Simulation summary

Within PBEsol, the (100) surface plane of CrFe<sub>3</sub>Ir<sub>4</sub> (No. 139) (slab thickness = 5.6 Å) (remark: doubtful) is found to have a nearest-neighbor distance averaged over all atoms of 2.552 angstrom, a distance between the top and bottom atomic planes of the slab of 3.664 angstrom and a smallest interatomic separation of 2.536 angstrom.